First-principles data

| Compound | Space group | Case | Functional | Computed energy band gap [eV] | lab value |
|---|---|---|---|---|---|
| Sr2OTe | P4/nmm, No. 129 | at 8 GPa | MS2 | 1.88 | - |
| VCrMo2C2N2 | P-3m1, No. 164 | with the lattice vectors of TiCrMo2C2N2 | optPBE-vdW | 0.00 | - |
| LaHAt2 | R3m, No. 160 | with the lattice vectors of LaFAt2 | DSH | 4.19 | - |
| AgZn2GaTe4 | I-42m | - | r²SCAN+D4 | 1.19 | - |
| Hf2ZrPd4Ge2Si2 | Immm, No. 71 | - | r²SCAN+rVV10 | 0.00 | - |
| SiSe2 | P-3m1 | -3% uniaxial strain along [11-20] | HSE06+D3 | 0.79 | unstrained SiSe2 (phase not stated): band gap = 2.4 eV |
| C10H6Cl2N4 | P-1 | - | DD-PBE0 | 3.76 | - |
| Ca2CdO3 | P-3m1, No. 164 | - | GW (G0W0@r²SCAN) | 4.19 | - |
| C7H4I2O | P2_1, No. 4 | - | HISS | 3.41 | - |
| Sn2SiSSe5 | P3m1, No. 156 | - | optB86b-vdW | 0.19 | - |
| Mg5Zr3 | I4/mmm, No. 139 | (001) plane strained biaxially by -4.5% | DFT-HSE06 | 0.00 | - |
| zinc-blende GaN | - | [110] axis strained uniaxially by +0.8% | DFT-PBEsol | 1.68 | unstrained GaN (zincblende, F-43m): band gap = 3.23 eV (direct, modulated photoreflectance) |